PdCu4Ge [C2/m, No. 12]
functional: r²SCAN
ε1 at 633 nm: -10
dielectric loss factor ε″ at 633 nm wavelength: 12

CaY5In3 [P63/mcm]
functional: r²SCAN
average Bader volume per Ca atom: 16.4 Å³
average Bader volume per Y atom: 20.8 Å³
average Bader volume per In atom: 45.8 Å³

La2MgGe2 [P4/mbm, No. 127]
functional: r²SCAN
rigidity modulus: 44.6 GPa
E-modulus: 108 GPa
Poisson's coefficient ν: 0.22
density: 5.68 g/cm³
bulk modulus (K): 63.1 GPa
AU: 0.89

PbHg3F8 [Pm-3m, No. 221]
functional: r²SCAN shifted to the HSE06 gap
direct-transition absorption onset at α = 10 × 10⁴ cm⁻¹: 3.82 eV
direct absorption coefficient at 589 nm: 0.00 per μm
limiting efficiency of a 0.5-micrometre-thick solar cell based on the direct absorption spectrum: 0.2 %

SrRh2Al10 [Cmcm, No. 63]
functional: r²SCAN
average Bader volume per Sr atom: 17.1 Å³
average Bader volume per Rh atom: 33.4 Å³
average Bader volume per Al atom: 13.1 Å³

CeMn2Ge4O12 [P4/nbm, No. 125]
functional: r²SCAN+U
modulus of the germanium nuclear quadrupole coupling e²Qq/h: 36.9 MHz
highest zero-field quadrupole resonance frequency of the Ge nuclei: 6.10 MHz

Ni8Au [I4/mmm, No. 139]
functional: r²SCAN
V/N: 11.3 A^3/atom

Se [P3221]
functional: r²SCAN+rVV10
energy above the convex hull: 21 meV/atom
cohesive energy Ec: 2.68 eV atom⁻¹
density: 4.64 g/cm³
observed: Se (hexagonal, P3121): cohesive energy 2.25 eV per atom; Se (phase not stated): density 4.79 g/cm³ (at STP)

La6Mg23Ge [Fm-3m, No. 225]
functional: r²SCAN
V/N: 26.3 A^3/atom

CaY2Ag2Al7 [R-3m]
functional: r²SCAN
ħω_p: 3.99 eV
√⟨v_F²⟩: 5.49 ×10⁵ m/s
interconnect figure of merit ρλ: 18.3 ×10⁻¹⁶ Ω m²
smallest principal plasma frequency: 3.40 eV
highest plasma frequency ωp in any direction: 4.26 eV
resistivity scaling figure of merit ρλ for the best axis: 15.5 ×10⁻¹⁶ Ω m²

Ba5Si2As [I4/mcm, No. 140]
functional: r²SCAN
Ba 5p orbital occupancy per atom: 6.0
occupied Ba 5p band center relative to the Fermi level: -14.41 eV
Si 3p orbital occupancy per atom: 4.0
occupied Si 3p band center relative to the Fermi level: -1.64 eV
As 4s orbital occupancy per atom: 1.8
occupied As 4s band center relative to the Fermi level: -10.12 eV

Cs2RbTlCl4 [P2/m]
functional: r²SCAN+rVV10
Cs 5p orbital occupancy per atom: 6.0
centroid of the occupied Cs 5p PDOS (E_VBM = 0): -6.73 eV
Rb 4p orbital occupancy per atom: 6.0
centroid of the occupied Rb 4p PDOS (E_VBM = 0): -9.01 eV
Tl 6s orbital occupancy per atom: 1.9
centroid of the occupied Tl 6s PDOS (E_VBM = 0): -2.96 eV